First-principles data

bare Ni(111) surface, ordered monolayer of the sulfonic acid C12H26O3S (R-SO3H → RSO3* + ½ H2, R = dodecyl), 3.21 molecules per nm², 1 per cell by BEEF-vdW on rev-vdW-DF2 geometries (remark: not checked against measurements; uncertain by about 0.2 μB) -> FM slab spin moment difference, coated minus uncoated 0.2 μB per molecule